DFT results

When the Zn2Cu4Y(100) surface [I4/mmm, No. 139] (slab thickness = 15.9 Å) is calculated with PBEsol, the E_surf is 1.63 J m⁻².
We ran PET-MAD-S 1.6 (machine-learned potential) on the Ge4C(11-20) surface [R-3m, No. 166] (slab thickness = 5.6 Å) and found that its E_surf is 0.80 J m⁻².
We ran PBEsol+D3 on the AlGaAu2Ba(100) surface [I-4m2, No. 119] (slab thickness = 8.9 Å) (remark: doubtful: it includes the strain energy of another functional's geometry) and found that its E_surf is 1.16 J m⁻².
We ran PBEsol on the (11-20) surface of AgCuZn2 [R-3m] (4.1 Å film) and found that its E_surf is 1.27 J m⁻².